First-principles data

HSE06 predicts that oxygen vacancy near the a-Al2O3/a-In3GaZn2O8 interface (mixed Al/Ga/In coordination (1/1/1), 0.6 Å inside a-In3GaZn2O8 from interface 2) (remark: one site in one model; one charge is only metastable; the glass itself may hold the carrier; not converged with the cell's size; a lower structure may be missing; this method missed its lab check; includes rebonding) has a vertical trap level E_T − E_V(a-In3GaZn2O8) for charge +1 → +2 of 1.40 eV, an E_rel (q: +1 → +2, after the vertical transition) of 1.59 eV and a ΔQ (+2/+1) of 18.0 amu^½ Å.
HSE06 predicts that interstitial Ag near the interface of amorphous HfO2 on amorphous In3GaZn2O8 (0.5 Å into the amorphous In3GaZn2O8 from interface 2, bonded to 4 O at charge +3, bonded to 3 O + 1 Zn at charge +1) (remark: one site in one model; the glass itself may hold the carrier; includes a wider rearrangement of the stack; this method missed its lab check; includes rebonding) has a vertical trap level E_T − E_V(a-In3GaZn2O8) for charge +2 → +1 of 2.47 eV, an E_rel (q: +2 → +1, after the vertical transition) of 1.57 eV and a ΔQ (+2/+1) of 10.5 amu^½ Å.